First-principles data

We ran WC on Cd2InSbO6 (R3) and found that its calculated band gap is 0.68 eV.